DFT results

Crystal; Space group; System; Method; Remark; Result
TiNbSiGe; Pmm2, orthorhombic; -; HSE03; doubtful; "density of states within about 0.2 eV of the Fermi level 0.454 states/eV per atom; mean Fermi velocity 5.578 10⁵ m/s"
ScRhPt₂; P4/mmm, tetragonal; +1% [100] uniaxial strain; optB88-vdW; -; "density of states within about 0.2 eV of the Fermi level 0.904 states/eV per atom; mean Fermi velocity 3.997 10⁵ m/s; energy relative to the unstrained cell 0.971 meV/atom; uniaxial stress, positive in tension 1.966 GPa"